First-principles data

We ran PBE on the (0001) facet of A-La₂O₃ (film thickness 12.4 Å) and found that its average nearest-neighbour interatomic distance is 2.436 Å, its slab thickness between the outermost nuclei is 10.47 Å and its min. internuclear distance is 2.356 Å. When the (100) surface of LaPt2GeSi (P4/nmm) (4.4 Å film) is calculated with PBE, the average nearest-neighbour interatomic distance is 2.559 Å, the slab thickness between the outermost nuclei is 2.798 Å and the min. internuclear distance is 2.455 Å. When the (010) facet of monoclinic TaNb₃AsP₃ (No. 8) (film thickness 8.4 Å) is calculated with PBE, the average nearest-neighbour interatomic distance is 2.481 Å, the slab thickness between the outermost nuclei is 7.037 Å and the min. internuclear distance is 2.381 Å. We ran PBE on a (001) thin film of Pd (t ≈ 14 Å, outermost Pd atoms replaced with Rh) and found that its average nearest-neighbour interatomic distance is 2.731 Å, its vertical distance between the top and bottom atoms is 11.60 Å and its substituent–host NN distance in the slab is 2.689 Å. We ran PBE on the (100) facet of monoclinic CdSnO₃ (No. 12) (film thickness 11.6 Å) and found that its average nearest-neighbour interatomic distance is 2.102 Å, its slab thickness between the outermost nuclei is 10.61 Å and its min. internuclear distance is 2.019 Å. We ran PBEsol on the (001) surface of TiPtSi (Pnma) (14.7 Å film) and found that its average nearest-neighbour interatomic distance is 2.464 Å, its slab thickness between the outermost nuclei is 13.19 Å and its min. internuclear distance is 2.367 Å. We ran PBEsol on the (0001) surface of C40 TaSi2 (P6222) (13.1 Å film) and found that its average nearest-neighbour interatomic distance is 2.572 Å, its slab thickness between the outermost nuclei is 11.12 Å and its min. internuclear distance is 2.519 Å. When the (112̄0) facet of rhombohedral SrZrO₂ (No. 160) (film thickness 7.3 Å) is calculated with PBEsol, the average nearest-neighbour interatomic distance is 2.086 Å, the slab thickness between the outermost nuclei is 5.689 Å and the min. internuclear distance is 1.926 Å.